Q: What does r2SCAN meta-GGA give for a nanosheet of Re1 Se4 W1 (lattice parameters set to WReS4 values)?
A: The average nearest-neighbour interatomic distance is 2.504 Å, the separation of the outermost nuclei along the surface normal is 3.612 Å and the ⟨dNN⟩ (Se site, 3-fold coordination) is 2.527 Å.

Q: What does r2SCAN meta-GGA give for Si3TiO8 in Cmmm (remark: doubtful)?
A: The hole effective mass mh* harmonically averaged over directions is 1.324 m_e.